First-principles data

Calculations on trigonal Al6Ni3Pt (space group P3m1, No. 156) with SG4 yield a theoretical bandgap energy of 0.0 eV.